DFT results

formula & case & method & remark & passivation reaction energy (negative if exothermic) exchanging atoms with H2 molecules (Fermi level at mid-gap of Si) [eV] \\
\hline
Au occupying a lattice site of Si with additional H near the interface between a film of SiO$_2$ and its Si(001) substrate & 3.6 Å deep in Si, measured from interface 1 & r2SCAN & one site in one model; not checked against measurements & -0.07 \\